compound	space group	case	theory	remark	result
TiSiNbGe3	C2	-	rev-vdW-DF2	-	average DOS within approximately ±0.2 eV of the Fermi level 0.331 states/eV per atom
orthorhombic ZnP2O4H4	No. 51	neutral P self-interstitial (P_i), 44-atom cell	r2SCAN+D3(BJ)	-	net spin magnetic moment per cell 1 Bohr magnetons
tetragonal VNbMo2O10	No. 99	neutral vacancy on the O sublattice (v_O) (next to 1 Nb), 28-atom cell	DFT-PBEsol	-	average DOS within approximately ±0.4 eV of the Fermi level 0.377 states/eV per atom; spin polarization around the Fermi energy -4.28 %; net spin magnetic moment per cell 0.666 Bohr magnetons; largest single-site spin moment (m_max) 0.351 Bohr magnetons
tetragonal Rh3BSn	No. 140	Sb incorporated on the Sn sublattice (Sb_Sn), 1 in 6	r2SCAN+SOC	-	substitution energy E_sub 0.37 eV
cubic BaCaScTaO6	No. 216	-	DFT (r2SCAN)	doubtful: the cell and its end members may not have kept one structure	energy of mixing ΔE_mix (reference states: Ba2ScTaO6 and Ca2ScTaO6, both in space group Fm-3m) 11.25 meV/atom
tetragonal Mg3Si2	No. 96	(100) facet, 7.8 Å film	DFT (LDA)	-	vacuum work function 4.00 eV
Zr2TiNbN4	P-6m2	(11-20) surface, 4.6 Å film	r2SCAN+rVV10	-	vacuum work function 3.78 eV
Cu2C3S3	P-1	Re substituting for S (site 1 of 3), 1 in 12	DFT (LDA)	-	average DOS within approximately ±0.4 eV of the Fermi level 0.307 states/eV per atom
orthorhombic VPd	No. 62	-	hybrid DFT (HSE06)	-	theoretical E_gap 0.00 eV
alpha′-Ag3In	No. 221	Ni incorporated on the Ag sublattice (Ni_Ag), 1 in 24	DFT (r2SCAN)	-	lattice parameter a 4.167 Å; mean dopant-site bond length (CN = 12) 2.887 Å; change in cell volume per atom -1.275 %
orthorhombic SrCa2Zn2	No. 65	(100) facet, 8.8 Å film	SCAN+rVV10	doubtful: it includes the strain energy of another functional's geometry	specific surface energy 0.73 J/m²
trigonal Pt3Cu2	No. 164	-	SevenNet-0 (machine-learned potential)	-	volume 14.3 Å3/atom